First-principles data

reaction Ir(C2H4)2(Cp)* → Ir(C2H4)(Cp)* + C2H4* on Ir(211) precovered with 7.7 CO per nm², simulation cell of 1.82 nm² in the surface plane
functional: harmonic transition-state theory on RPBE//rev-vdW-DF2
remark: may be too fast, as any rise to the separated fragments isn't counted; the reactant is unbound in this method, so this means little
log10 kf(200 °C) in s⁻¹: 12.2
log10 kf(300 °C) in s⁻¹: 12.4
log10 kf(400 °C) in s⁻¹: 12.5

elementary step BH3* + Cl* ⟶ BH2* + HCl* on Cl-precovered Rh(211) at 5.6 Cl per nm², simulation cell of 1.07 nm² in the surface plane
functional: harmonic transition-state theory on optB88-vdW//rev-vdW-DF2
remark: the same calculation in rev-vdW-DF2 missed its lab check on clean surfaces' barriers; the layer rearranges into a higher form than its reference, and a lower one may exist
log10 of the forward rate constant in s⁻¹ at 200 °C, per site at unit coverages: 7.9
log10 of the forward rate constant in s⁻¹ at 300 °C, per site at unit coverages: 8.9
log10 of the forward rate constant in s⁻¹ at 400 °C, per site at unit coverages: 9.6
log10 of the reverse reaction rate per site in s⁻¹ at unit coverages and 300 °C: 9.2

bond-breaking step Mo(CH2CHCHCH2)3* → Mo(CH2CHCHCH2)2(CH2CHCHCH)* + hydrogen adatom on molybdenum (110) with a preadsorbed CH2CHCHCH2 density of 1.7 nm⁻², simulation cell of 1.75 nm² in the surface plane
functional: harmonic transition-state theory on RPBE//rev-vdW-DF2
remark: may be too fast, as any rise to the separated fragments isn't counted
log10 kf(200 °C) in s⁻¹: 11.9
log10 kf(300 °C) in s⁻¹: 12.2
log10 kf(400 °C) in s⁻¹: 12.3

reaction Ru(PhEt)(chd)* → Ru(cyclo[CH2CHCHCHCHCH])(PhEt)* + H* on Ru(10-15) precovered with 11.8 H per nm², 1.69 nm² cell, PhEt: ethylbenzene, chd: 1,3-cyclohexadiene
functional: harmonic transition-state theory on rev-vdW-DF2
remark: this method missed its lab check on clean surfaces' barriers; an adsorbate's ring lies on the surface, and has nearly left its metal; the barrier may be too low, as DFT didn't follow the whole path; may be too fast, as any rise to the separated fragments isn't counted
log10 kf(200 °C) in s⁻¹: 9.6
log10 kf(300 °C) in s⁻¹: 10.1
log10 kf(400 °C) in s⁻¹: 10.5